First-principles data

compound & symmetry & method & remark & formation energy referenced to the I222 phases of CsHg₂GaSe₄ and CsCd₂GaSe₄ [meV/atom] \\
\hline
monoclinic CsCdHgGaSe₄ & C2 & DFT (r2SCAN) & doubtful: the cell and its end members may not have kept one structure & 8.977 \\